gas-phase reaction AuMe(PH3) → AuMe + PH3 / ωB97M-V//PBE0-D3(BJ) (remark: this method missed its lab check) / bond-breaking enthalpy at 298 K 142.7 kJ mol⁻¹ / ΔG (298 K, 1 bar) 102 kJ mol⁻¹ / ΔG (500 K, 1 bar) 74 kJ mol⁻¹ / ΔG (700 K, 1 bar) 46 kJ mol⁻¹
isolated system of one neutral beryllium atom and one neutral bromine atom, energies in the center-of-mass system, collision at zero impact parameter, lowest state found / scalar-relativistic Hartree-Fock (remark: not checked against measurements) / distance of closest approach at 1000 eV 0.3267 Å / distance of closest approach at 3000 eV 0.1929 Å
Cu2O(100) with bridging OH at an areal density of 5.6/nm², standing in for copper's native oxide, reaction Ru(acac)2(CO)2 → Ru(acac)(CO)2* + acac* (Ru(acac)2(CO)2 = bis(acetylacetonato)dicarbonylruthenium), slab cell with a surface area of 1.43 nm² / r2SCAN+rVV10 (remark: not checked against measurements) / reaction energy with the products still adsorbed, referenced to the separated reactants -0.39 eV
Cl on O's site in amorphous InGaZnO4 (cooled at 270 K/ps), charge -1, as a chloride ion, with two electrons trapped near it, with Cl bonded to Ga at 2.22 Å, Zn at 2.44 Å, In at 2.67 Å / r2SCAN (remark: a learned potential made the glass; in a larger cell the conduction band may take its electrons) / highest harmonic wavenumber of the defect with the host atoms frozen 316 cm-1 / q_Bader of that Cl -0.58 e
amorphous In-Ga-Zn oxide (In:Ga:Zn = 1:2:1), O atom (bonded to 3 Ga; 3.01 Å from the defect) at interstitial H (charge -1; as H on metal; nearest metals Ga at 1.5 Å, Ga at 2.7 Å, In at 2.8 Å, Ga at 3.0 Å and Ga at 3.0 Å) / LAK on r2SCAN geometries (remark: such values missed their lab check; a learned potential made the glass; usually not the lowest form at this charge; includes a lasting rearrangement of the glass) / nuclear quadrupole coupling constant C_Q of ¹⁷O 5.56 MHz
GaN, As substituting for Ga (As_{Ga}), charge +1, spin 1/2, about C3v symmetry, nucleus: Ga with 4 N at 1.95 Å, 3.03 Å from the atom with the most spin / DD-PBE0 on HSE06 geometries (remark: this charge is never the stable one) / ⁶⁹Ga quadrupole coupling constant 2.33 MHz / site spin magnetisation (Voronoi-cell integration) 0.003 electrons
amorphous Ga2O3, O atom (bonded to 3 Ga; 3.19 Å from the defect) at interstitial H (charge -1; as a hydroxyl; nearest metals Ga at 2.4 Å, Ga at 2.7 Å, Ga at 3.6 Å, Ga at 3.7 Å and Ga at 3.7 Å) / r2SCAN (remark: such values missed their lab check; a learned potential made the glass; metals trap two of the electrons, and in HSE06 such forms are almost never as stable as charge +1) / nuclear quadrupole coupling constant C_Q of ¹⁷O 5.12 MHz / EFG asymmetry parameter η 0.48
reaction PtOF(g) + e⁻ → PtF⁺(g) + O(g) + 2e⁻ / B2GP-PLYP-D3(BJ)//ωB97X-D3(BJ) (remark: not checked against measurements; a ground state's spin is unsure) / thermochemical threshold at 0 K 14.28 eV
atomic F adsorbed on Ru(0001), with a full layer of H in fcc hollows, coverage 0.99 per nm² / rev-vdW-DF2 (remark: not checked against measurements; at best metastable, as a reacted form is lower in r2SCAN+rVV10) / adsorption energy (negative if bound) -3.09 eV / adsorption energy per half F2 molecule consumed, free F2 as reference -1.91 eV
isolated system of one neutral phosphorus atom and one neutral bismuth atom, energies in the center-of-mass system, collision at zero impact parameter, lowest state found / scalar-relativistic PBE0 (remark: not checked against measurements; lacks spin-orbit coupling, which matters here) / distance of closest approach at 1 eV 1.828 Å / distance of closest approach at 3 eV 1.757 Å / distance of closest approach at 10 eV 1.607 Å / distance of closest approach at 30 eV 1.393 Å / distance of closest approach at 100 eV 1.103 Å
stack of orthorhombic Hf0.5Zr0.5O2(100) on amorphous Al2O3, heterointerface 1 / r2SCAN (remark: one small model of the interface; the same calculation in HSE06 missed its lab check) / valence band offset (VBM of orthorhombic Hf0.5Zr0.5O2 less that of amorphous Al2O3) -0.42 eV / conduction band offset (CBM of amorphous Al2O3 less that of orthorhombic Hf0.5Zr0.5O2) 0.34 eV
amorphous oxide with a metal composition of In:Ga:Zn = 1:1:2, Zn atom (bonded to 4 O; 2.94 Å from the defect) at interstitial H (charge +1; as a hydroxyl; nearest metals Zn at 2.5 Å, Zn at 2.6 Å, In at 2.8 Å, Zn at 2.8 Å and Zn at 2.9 Å) / HSE06 on r2SCAN geometries (remark: such values missed their lab check; a learned potential made the glass) / C_Q (e²qQ/h) of ⁶⁷Zn -18.1 MHz
gas-phase dissociation LaMe⁺ → La + CH3⁺ / ωB97M-V//ωB97X-D3(BJ) (remark: not checked against measurements; an atom's spin-orbit lowering may be too small) / ΔE of dissociation at 0 K 7.05 eV
formation of [Al(C2H4NO2)2(H2O)2]⁺ from [Al(C2H5NO2)(OH)(H2O)4]²⁺ and C2H4NO2⁻ with release of 3 H2O in aqueous solution, ligand, in any protonation state: glycinate / r2SCAN-D4/SMD//B3LYP-D4 with no outer waters (remark: the same calculation in ωB97M-V/SMD missed its lab check; the method's mean absolute error on like measurements is 8.8 log units) / decadic logarithm of the complexation constant at 25 °C 15.7
cubic BAs (space group F-43m), O on As's site, charge -1, 2 unpaired electrons, O relaxed off the site / HSE06 (remark: from a small supercell, whose images affect the defect strongly) / O self-force constant along the softest principal axis 5.3 eV/Å² / intermediate principal on-site spring constant k_mid of oxygen 11.3 eV/Å² / on-site force constant of O along the stiffest direction 40.2 eV/Å²
isolated Cu adatom on Cu(110) biaxially stretched by 1.5% / r2SCAN+rVV10 / nearest Cu neighbor distance at the minimum-energy binding site 2.31 Å / perpendicular height over the clean surface's highest atom, in the most favorable site 1.09 Å / net atomic charge from Bader analysis at the most stable site -0.03 e / Hirshfeld spin moment (absolute value) of the adsorbed atom at its global-minimum adsorption site 0.00 Bohr magnetons
O3 adsorbed on Ge(100)-(2×1) with one OH and one H per dimer, all OH on the same side of the row, non-dissociative adsorption, θ = 0.78 nm⁻² / ωB97M-V//r2SCAN+rVV10 (remark: not checked against measurements; at best metastable, as a reacted form is lower in r2SCAN+rVV10; a bond of the surface opens) / adsorption energy (negative if bound) -1.39 eV
polar orthorhombic (Pca21) Hf0.5Zr0.5O2 with Ga on 6.25% of the cation sites and compensating vacancies on 1.56% of the O sites, clamped to the polar phase's (111) plane at 0% biaxial strain, in its own lowest orientation, one quasi-random Hf15Zr15Ga2O63 cell / r2SCAN+rVV10 / crystal volume per cation-sublattice site 33.32 Å^3 / mean in-plane stress (tensile positive) -0.2 GPa
Ni2TaTe2 (space group Pnma, no. 62), structure optimized with r2SCAN, axes chosen so that c > a > b / r2SCAN + Boltzmann transport with a constant mean free path (remark: not checked against measurements; without dispersion, so weakly bound layers or chains may lie too far apart) / transverse ordinary magnetoresistance Δρ/ρ_0 (three-axis mean, B × mean free path = 100 T·nm) 1.1 % / transverse ordinary magnetoresistance Δρ/ρ_0 (three-axis mean, B × mean free path = 1000 T·nm) 48 % / orbital Δρ/ρ (B ∥ I, three-axis average, Bℓ = 100 T nm) 0.72 % / orbital Δρ/ρ (B ∥ I, three-axis average, Bℓ = 1000 T nm) 14 %
amorphous In-Ga-Zn oxide (In:Ga:Zn = 4:1:1), O atom (bonded to 3 In and 1 Ga; 3.53 Å from the defect) at interstitial H (charge -1; as a hydroxyl; nearest metals Zn at 2.5 Å, In at 2.8 Å, In at 2.8 Å, Ga at 3.0 Å and Ga at 3.1 Å) / HSE06 on r2SCAN geometries (remark: such values missed their lab check; a learned potential made the glass; it may ionize in a larger cell; metals trap two of the electrons, and in HSE06 such forms are almost never as stable as charge +1) / nuclear quadrupole coupling constant C_Q of ¹⁷O -2.34 MHz
gas-phase dissociation AlCl(OSiMe3) → Al(OSiMe3) + Cl / PBE0-D3(BJ)//ωB97X-D3(BJ) (remark: not checked against measurements) / BDE at 0 K 3.09 eV
rutile TiO2 with 2 Y for Ti and 1 O vacancy in 8 formula units, lowest arrangement found, (101) film clamped to the lattice of RuO2, space group P1, the ideal rutile cell's axes / PBEsol (remark: not checked against measurements; the rutile cell is partly reconstructed; undoped rutile TiO2 comes out much too soft; includes local shifts around the defects) / avg. Ti polar shift ∥ a 0.081 Å / polar displacement parallel to b averaged over titanium sites 0.139 Å / mean Ti polar displacement along the c axis 0.047 Å
single Ir atom on freestanding 1H-phase MoS2 monolayer with two S vacancies on opposite faces at nearest sites / r2SCAN+rVV10 (remark: not checked against measurements; leaving the opening costs more) / permeation barrier across the sheet, referenced to the landing site 1.80 eV
β-Si3N4, Ir at an interstitial site (Ir_{i}), total magnetic moment 0 μB for q = -1 and 1 μB for q = -2 / r2SCAN (remark: one charge is never the lowest (negative U); such barriers missed their lab check, and real ones can be far lower) / electron capture barrier E_b (classical, CCD, initial charge state q = -1) 0.16 eV
Pca2₁ Hf0.5Zr0.5O2 with 6.25% Ge on the cation sites, (001) film, ε_xx = ε_yy = +1%, single SQS cell (Hf15Zr15Ge2O64) / r2SCAN+rVV10 / average Bader charge of Ge 2.52 e / average Bader charge of Hf 2.73 e / average Bader charge of Zr 2.69 e / average Bader charge of O -1.35 e
interstitial C at the asymmetric 52.2° grain boundary (3 -4 0)/(2 -11 10) (Σ75) in CsCl-type RuAl, site ranked 113 of 125 from the most stable by a learned potential, 0.75 solute atoms per nm² / r2SCAN / minimum C-Ru internuclear distance 1.80 Å / atomic volume of the C solute (Voronoi) 9.2 Å^3
conversion of adsorbed AlH(CH3)2F and adsorbed IrF5 into adsorbed Al(CH3)2F and adsorbed IrHF5 on Al/Ir-terminated IrAl(110) / harmonic transition-state theory on RPBE//rev-vdW-DF2 (remark: a bond is so stretched that an adsorbate may be little more than its pieces; only an estimate, as no saddle converged) / log₁₀(k_1/s⁻¹), forward step, per site with θ = 1 for each adsorbed reactant, T = 200 °C 2.9 / log₁₀(k_1/s⁻¹), forward step, per site with θ = 1 for each adsorbed reactant, T = 300 °C 4.6 / log₁₀(k_1/s⁻¹), forward step, per site with θ = 1 for each adsorbed reactant, T = 400 °C 5.8
rutile TiO2, (111) film with in-plane lattice parameters fixed to those of MoO2, C2/c symmetry, ideal rutile axes ordered a ≤ b / PBEsol (remark: not checked against measurements) / a 4.722 Å / unit-cell dimension b 4.722 Å / c-axis lattice constant 2.919 Å / V_cell/Z 32.49 Å^3 / largest deviation of α, β or γ from 90° 3.0 deg
α-quartz SiO2, H at an interstitial site neighboring a Si vacancy (H_{i}–V_{Si}), charge +1, spin 1, about C1 symmetry, nucleus: Si with 4 O at 1.58 to 1.69 Å, 3.9 Å from the atom with the most spin / PBEsol on HSE06 geometries (remark: the isotropic part lacks core polarization) / isotropic ²⁹Si hyperfine parameter A_iso -0.01 MHz / anisotropic ²⁹Si hyperfine constant b (A∥ = a + 2b) -0.31 MHz
Si(111), with one F on each top Si atom, etch step (*Si)3Si• + IF5(g) → (*Si)3SiF + IF4(g) (the dangling bond taking F from IF5), 1.15 nm² cell / transition-state theory on HSE06-D3(BJ)//r2SCAN+rVV10 (remark: this method missed its lab check on barriers; semilocal DFT tends to lower or remove radicals' barriers) / log10 r (r in s⁻¹ per free site) from the gas phase at 1 Torr, 25 °C 3.5 / log10 r (r in s⁻¹ per free site) from the gas phase at 1 Torr, 250 °C 2.9 / log10 r (r in s⁻¹ per free site) from the gas phase at 1 Torr, 600 °C 2.7 / log10 of the first-order rate constant in s⁻¹ for reaction of the adsorbed reactant at 25 °C 9.1 / log10 of the first-order rate constant in s⁻¹ for reaction of the adsorbed reactant at 250 °C 10.7 / log10 of the first-order rate constant in s⁻¹ for reaction of the adsorbed reactant at 600 °C 11.6
rock salt-type ZnO:Mg (16.7% of cations), fully relaxed, single Zn40Mg8O48 SQS / HSE06 on r2SCAN+rVV10 geometries (remark: this method missed its lab check) / computed energy gap (counting any defect levels) 3.16 eV
cluster of 5 Pt atoms on Pt(111), most favorable stacked or standing-up configuration / r2SCAN+rVV10 (remark: the program warned about an electronic state) / minimum Pt–Pt distance within the cluster 2.50 Å / nearest-neighbour distance to surface Pt 2.57 Å / cluster charge by Bader (QTAIM) partitioning -0.09 e / cluster-projected net spin moment, Hirshfeld scheme 0.0 Bohr magnetons / cluster adhesion energy referenced to the unrelaxed gas-phase cluster in its supported shape (positive means bound) 11.95 eV